PBEsol predicts that the V-Tc-Ru compound V2TcRu (Fm-3m) has an intrinsic (phonon-limited) resistivity along the easy transport direction at room temperature of 34.59 μΩ-cm, an electrical resistivity anisotropy ratio (max/min) of 1.00, a phonon contribution to the electrical resistivity at 77 K (Ziman formula) of 4.09 μΩ-cm, a relative temperature coefficient of the electron-phonon resistivity, d(ln ρ)/dT, at room temperature of 0.38 % per K, an electron momentum relaxation time at room temperature (Drude model) of 4.6 fs and a plasma frequency (PBEsol) of 5.56 eV.